{"compound": "FeO(OH)·H2O", "space_group": "P21/c", "method": "r2SCAN+U+rVV10", "crystallographic density Dx [g/cm³]": 3.53, "decomposition energy (negative if stable) [meV atom⁻¹]": 50, "expt.": "density 3120 kg/m³ (monoclinic)"}
{"compound": "VCu2Zn", "space_group": "Pmma", "method": "r²SCAN", "crystallographic density Dx [g/cm³]": 8.14, "decomposition energy (negative if stable) [meV atom⁻¹]": 18, "E_coh [eV atom⁻¹]": 3.53, "density of states at the Fermi level [per eV per atom]": 0.54}
{"compound": "trigonal B7 Cl6 Co1 Mn1 Mo4 N7 Ni1 S6 Se2", "space_group": "P-3, #147", "method": "r2SCAN+rVV10", "crystallographic density Dx [g/cm³]": 3.78, "decomposition energy (negative if stable) [meV atom⁻¹]": 30, "E_coh [eV atom⁻¹]": 5.38}
{"compound": "orthorhombic Al1 Fe1 Ge2", "space_group": "Pmma, #51", "method": "r²SCAN", "crystallographic density Dx [g/cm³]": 5.11, "decomposition energy (negative if stable) [meV atom⁻¹]": 178, "E_coh [eV atom⁻¹]": 3.95, "density of states at the Fermi level [per eV per atom]": 0.40}
{"compound": "monoclinic Cr1 Te4 V1", "space_group": "P21/c, #14", "method": "r2SCAN+rVV10", "crystallographic density Dx [g/cm³]": 6.66, "decomposition energy (negative if stable) [meV atom⁻¹]": 17, "E_coh [eV atom⁻¹]": 3.56}
{"compound": "orthorhombic Be1 N2 Sr1 Zn1", "space_group": "Fmmm, #69", "method": "r²SCAN", "crystallographic density Dx [g/cm³]": 4.58, "decomposition energy (negative if stable) [meV atom⁻¹]": 90, "E_coh [eV atom⁻¹]": 4.07}
{"compound": "GdMo5O8", "space_group": "P21/c", "method": "r2SCAN+U", "crystallographic density Dx [g/cm³]": 7.15, "decomposition energy (negative if stable) [meV atom⁻¹]": 200}
{"compound": "Mn2PtN", "space_group": "I-4m2", "method": "r²SCAN", "crystallographic density Dx [g/cm³]": 10.48, "E_coh [eV atom⁻¹]": 4.75, "density of states at the Fermi level [per eV per atom]": 0.531}
{"compound": "orthorhombic Ba2 Bi1 Sb1 Sr2 Te1", "space_group": "Pmc21, #26", "method": "r2SCAN+rVV10", "crystallographic density Dx [g/cm³]": 5.00, "decomposition energy (negative if stable) [meV atom⁻¹]": 132, "E_coh [eV atom⁻¹]": 3.67}
{"compound": "tetragonal Ga2 Ge1 N4 Sr1", "space_group": "I-42m, #121", "method": "r²SCAN", "crystallographic density Dx [g/cm³]": 5.76, "decomposition energy (negative if stable) [meV atom⁻¹]": 205, "E_coh [eV atom⁻¹]": 4.30}
{"compound": "hexagonal Pd1 Ru3", "space_group": "P63/mmc, #194", "method": "r²SCAN", "crystallographic density Dx [g/cm³]": 12.33, "decomposition energy (negative if stable) [meV atom⁻¹]": 213, "E_coh [eV atom⁻¹]": 5.53, "density of states at the Fermi level [per eV per atom]": 1.05}
{"compound": "MgNi4S5", "space_group": "Amm2", "system": "no spin", "method": "r2SCAN+rVV10", "crystallographic density Dx [g/cm³]": 4.73, "E_coh [eV atom⁻¹]": 4.33, "density of states at the Fermi level [per eV per atom]": 0.516}
{"compound": "hexagonal Cu2 Pd1 Sb2", "space_group": "P63/mmc, #194", "method": "r2SCAN+rVV10", "crystallographic density Dx [g/cm³]": 8.77, "decomposition energy (negative if stable) [meV atom⁻¹]": 50, "E_coh [eV atom⁻¹]": 3.82, "density of states at the Fermi level [per eV per atom]": 0.32}
{"compound": "monoclinic O1 S3 V2", "space_group": "Pm, #6", "method": "r2SCAN+rVV10", "crystallographic density Dx [g/cm³]": 3.81, "decomposition energy (negative if stable) [meV atom⁻¹]": 58, "E_coh [eV atom⁻¹]": 5.07, "density of states at the Fermi level [per eV per atom]": 0.16}
{"compound": "LaW4O12", "space_group": "Im-3m", "method": "r²SCAN", "crystallographic density Dx [g/cm³]": 7.73, "decomposition energy (negative if stable) [meV atom⁻¹]": -1, "E_coh [eV atom⁻¹]": 6.66, "density of states at the Fermi level [per eV per atom]": 0.20}
{"compound": "bridgmanite (MgSiO3)", "space_group": "Pnma", "method": "r²SCAN", "crystallographic density Dx [g/cm³]": 4.10, "decomposition energy (negative if stable) [meV atom⁻¹]": 201, "E_coh [eV atom⁻¹]": 5.85, "expt.": "density 4.108 g/cm³ (orthorhombic perovskite)"}
{"compound": "monoclinic Ag1 F5 O1 W1", "space_group": "C2/c, #15", "method": "r²SCAN", "crystallographic density Dx [g/cm³]": 5.56, "decomposition energy (negative if stable) [meV atom⁻¹]": 12, "E_coh [eV atom⁻¹]": 4.62}
{"compound": "trigonal Cu3 In1 O6", "space_group": "P-3m1, #164", "method": "r²SCAN", "crystallographic density Dx [g/cm³]": 5.79, "E_coh [eV atom⁻¹]": 3.94}
{"compound": "tetragonal Ca1 Pb2 Sn1 Te4", "space_group": "P4/mmm, #123", "method": "r2SCAN+rVV10", "crystallographic density Dx [g/cm³]": 6.78, "decomposition energy (negative if stable) [meV atom⁻¹]": 10, "E_coh [eV atom⁻¹]": 3.53}
{"compound": "triclinic Se7 Sn1", "space_group": "P1, #1", "method": "r2SCAN+rVV10", "crystallographic density Dx [g/cm³]": 4.61, "decomposition energy (negative if stable) [meV atom⁻¹]": 38, "E_coh [eV atom⁻¹]": 2.93}
{"compound": "monoclinic Mn1 N5 Zr3", "space_group": "C2/m, #12", "method": "r²SCAN", "crystallographic density Dx [g/cm³]": 6.33, "decomposition energy (negative if stable) [meV atom⁻¹]": 38, "E_coh [eV atom⁻¹]": 6.41, "density of states at the Fermi level [per eV per atom]": 0.12}
{"compound": "cubic Ag1 Cr1 Zr2", "space_group": "Fm-3m, #225", "method": "r²SCAN", "crystallographic density Dx [g/cm³]": 7.17, "decomposition energy (negative if stable) [meV atom⁻¹]": 203, "E_coh [eV atom⁻¹]": 4.30, "density of states at the Fermi level [per eV per atom]": 1.03}
{"compound": "Tl2NpO6", "space_group": "Pbcn", "method": "r²SCAN", "crystallographic density Dx [g/cm³]": 9.46, "decomposition energy (negative if stable) [meV atom⁻¹]": 54, "E_coh [eV atom⁻¹]": 4.54}
{"compound": "Ca5Cr3O13", "space_group": "P63/m", "method": "r²SCAN", "crystallographic density Dx [g/cm³]": 3.32, "decomposition energy (negative if stable) [meV atom⁻¹]": 32, "E_coh [eV atom⁻¹]": 5.43, "density of states at the Fermi level [per eV per atom]": 0.49}
{"compound": "cubic Al1 N6 Ta3", "space_group": "Ia-3, #206", "method": "r2SCAN+rVV10", "crystallographic density Dx [g/cm³]": 9.83, "decomposition energy (negative if stable) [meV atom⁻¹]": 73, "E_coh [eV atom⁻¹]": 7.07}
{"compound": "cubic Be4 Si19 Sr4", "space_group": "I-43m, #217", "method": "r²SCAN", "crystallographic density Dx [g/cm³]": 3.02, "E_coh [eV atom⁻¹]": 4.27}
{"compound": "AlSi3N5", "space_group": "Pna21", "method": "r²SCAN", "crystallographic density Dx [g/cm³]": 3.14, "E_coh [eV atom⁻¹]": 5.92}
{"compound": "orthorhombic Pt1 S4 Sc2", "space_group": "Cmmm, #65", "method": "r2SCAN+rVV10", "crystallographic density Dx [g/cm³]": 5.15, "decomposition energy (negative if stable) [meV atom⁻¹]": 171, "E_coh [eV atom⁻¹]": 5.40, "density of states at the Fermi level [per eV per atom]": 0.21}
{"compound": "triclinic Mo2 Rh1 Te4", "space_group": "P-1, #2", "method": "r2SCAN+rVV10", "crystallographic density Dx [g/cm³]": 7.07, "decomposition energy (negative if stable) [meV atom⁻¹]": 73, "E_coh [eV atom⁻¹]": 4.26, "density of states at the Fermi level [per eV per atom]": 0.30}
{"compound": "orthorhombic Cu3 O4 Pd1", "space_group": "Cmmm, #65", "method": "r2SCAN+U+rVV10", "crystallographic density Dx [g/cm³]": 6.74, "decomposition energy (negative if stable) [meV atom⁻¹]": 13}
{"compound": "triclinic Ag1 Ta2 Te6 Y1", "space_group": "P-1, #2", "method": "r2SCAN+rVV10", "crystallographic density Dx [g/cm³]": 7.65, "decomposition energy (negative if stable) [meV atom⁻¹]": 61, "E_coh [eV atom⁻¹]": 4.55, "density of states at the Fermi level [per eV per atom]": 0.32}
{"compound": "orthorhombic Fe2 Li2 O9 Ru2", "space_group": "Pbcn, #60", "method": "r²SCAN", "crystallographic density Dx [g/cm³]": 5.26, "decomposition energy (negative if stable) [meV atom⁻¹]": 26, "E_coh [eV atom⁻¹]": 4.90}